transition-state theory on rev-vdW-DF2//r2SCAN+rVV10 predicts that the reaction O-Si(nPr)(OMe)2* + H → O-Si(OMe)2* + C3H8 (ligand's removal by a hydrogen atom; following O-H* + Si(nPr)(OMe)3 → O-Si(nPr)(OMe)2* + MeOH; the grafted Si is bonded to one O of the surface) on α-cristobalite SiO2(101) with 4.9 single silanols per nm² (1.63 nm² cell) (remark: not checked against measurements) has a log10 of the reaction rate per free site in s⁻¹ from the gas at 1 Torr and 100 °C of -8.8, a log10 of the reaction rate per free site in s⁻¹ from the gas at 1 Torr and 200 °C of -5.8, a log10 of the reaction rate per free site in s⁻¹ from the gas at 1 Torr and 300 °C of -3.8 and a log10 of the reaction rate per free site in s⁻¹ from the gas at 1 Torr and 400 °C of -2.5. transition-state theory on HSE06-D3(BJ)//r2SCAN+rVV10 predicts that the reaction Si2H6(g) → Si2H5* + H* (dissociative adsorption) at the two atoms of one dimer (bare Si and bare Si) on clean silicon (001) 2×1 surface under an equibiaxial in-plane strain of +3.0% (2.51 nm² simulation cell) (remark: r2SCAN+rVV10 missed its lab check on barriers) has a log10 of the reaction rate per free site in s⁻¹ from the gas at 1 Torr and 800 °C of 4.2, a log10 of the reaction rate per free site in s⁻¹ from the gas at 1 Torr and 1000 °C of 3.8, a log10(k/s⁻¹) from the adsorbed state at 400 °C of 10.7, a log10(k/s⁻¹) from the adsorbed state at 600 °C of 11.0, a log10(k/s⁻¹) from the adsorbed state at 800 °C of 11.2 and a log10(k/s⁻¹) from the adsorbed state at 1000 °C of 11.3. transition-state theory on HSE06-D3(BJ)//r2SCAN+rVV10 predicts that the reaction AsH3(g) → AsH2* + H* (dissociative adsorption) at neighbouring atoms of two dimers in one row (bare Ge and bare Ge) on clean Si(001)-(2×1) surface (2.36 nm² simulation cell) (remark: r2SCAN+rVV10 missed its lab check on barriers; a state with two lone dangling bonds may have a lower, spin-polarized form) has a log10 of the reaction rate per free site in s⁻¹ from the gas at 1 Torr and 1000 °C of 4.4, a log10(k/s⁻¹) from the adsorbed state at 400 °C of 8.9, a log10(k/s⁻¹) from the adsorbed state at 600 °C of 9.7, a log10(k/s⁻¹) from the adsorbed state at 800 °C of 10.2 and a log10(k/s⁻¹) from the adsorbed state at 1000 °C of 10.5. transition-state theory on RPBE//r2SCAN+rVV10 predicts that the etch step (*N)2(*NH)SnF + H2O(g) → (*N)2SnF(OH)···*NH2 (H2O adding across the Sn-N back bond (to *NH); Sn in place of the reacting Si atom) on β-Si3N4(0001) with 6.0 × 10¹⁴ NH2/cm² and 6.0 × 10¹⁴ NH/cm² (lateral cell size: 1.50 nm²) (remark: r2SCAN+rVV10 missed its lab check on barriers) has a log10 of the reaction rate per free site in s⁻¹ from the gas phase at 1 Torr and 25 °C of -12.2, a log10 of the reaction rate per free site in s⁻¹ from the gas phase at 1 Torr and 250 °C of -6.3 and a log10 of the reaction rate per free site in s⁻¹ from the gas phase at 1 Torr and 600 °C of -3.1. transition-state theory on r2SCAN+rVV10 predicts that the etch step PF3(g) → F (on 1 Ge) + PF2 (on 1 Ge) (PF3 breaking its P-F bond) on buckled-dimer p(2×2) phase of the pristine Ge(100) surface (lateral cell size: 1.28 nm²) (remark: not checked against measurements; a higher saddle may lie on the way) has a log10 of the reaction rate per free site in s⁻¹ from the gas phase at 1 Torr and 250 °C of 2.8, a log10 of the reaction rate per free site in s⁻¹ from the gas phase at 1 Torr and 600 °C of 2.5, a log10(k/s⁻¹) for barrier crossing from the adsorbed state at 25 °C of 3.0, a log10(k/s⁻¹) for barrier crossing from the adsorbed state at 250 °C of 7.2 and a log10(k/s⁻¹) for barrier crossing from the adsorbed state at 600 °C of 9.4.